First-principles data

Within LAK on r2SCAN geometries, an O atom (bonded to 2 Ga and 1 Zn at 1.85 to 2.13 Å) in a-InGaZnO4 (low density, 5.53 g/cc) (defect-free, quenched sample 8) (remark: such values missed their lab check; a learned potential made the glass) is found to have an electric quadrupole coupling constant C_Q of the O-17 nucleus of 3.91 MHz.